First-principles data

orthorhombic CsHg2S2Cl in Pmmn, no. 59 by r2SCAN+rVV10 => theoretical VBM–CBM gap 3.0 eV